Formula & Symmetry & System & measured & Functional & Result \\
\hline
Cs2CoCl5 & P4/mmm & - & - & r2SCAN+U+rVV10 & magnetic moment 0.00 μB per atom \\
AcRhN & P4/mmm & - & - & DFT (r2SCAN) & magnetic moment 0.00 μB per atom \\
KMnO4 & I41/a & - & KMnO4 (Pnma): formation enthalpy = -813.4 kJ/mol (298 K) & DFT (PBE) & formation energy -1.55 eV per atom \\
FeNi2Se2 & Ibam & - & - & DFT (r2SCAN) & magnetic moment 0.00 μB per atom \\
ReOCl2 & C2/m & - & - & r2SCAN+rVV10 & largest atomic moment 0.37 μB; magnetisation 0.00 T; size of the spin polarisation at Fermi level 0.0 %; lead of parallel spins over the best other order -10 meV per magnetic atom \\
Be3Ru2Pr & P6/mmm & - & - & DFT (PBE) & volume 14.4 Å³ per atom \\
RuCrSr2O6 & Cmc21 & - & - & PBE+U & volume 12.8 Å³ per atom \\
ScCrReB6 & Pmma & - & - & DFT (PBE) & formation energy -0.47 eV per atom \\
La2GeI2 & Pmc21 & - & - & r2SCAN+rVV10 & magnetic moment 0.00 μB per atom \\
Li4CrO2F3 & P21/m & double counting: following, kelvin: 600 & - & PBEsol+DMFT at 600 K, paramagnetic & paramagnet's gap by DMFT 2.4 eV; paramagnet's largest lasting local moment along one axis by DMFT 2.9 μB; largest instantaneous local moment along one axis by DMFT 3.03 μB \\
AlHg3AsTe3 & R3m & - & - & r2SCAN+rVV10 & volume 31.5 Å³ per atom \\
Au3BaKSb2 & R-3m & - & - & r2SCAN+rVV10 & formation energy -0.61 eV per atom \\